DFT results

GaAl₅Se₆ (space group C2/m, No. 12) by HSE06 hybrid DFT => computed bandgap energy 1.82 eV
Pb15GdGeS15 (space group I4mm) by r2SCAN meta-GGA => formation energy -0.69 eV atom⁻¹
CoSi₄ (space group I4/mmm, No. 139) by r2SCAN meta-GGA => minimum anti-site pair energy 2.99 eV
LaIrIn (space group Pnma, No. 62) by r2SCAN meta-GGA => volume 23.2 Å³/atom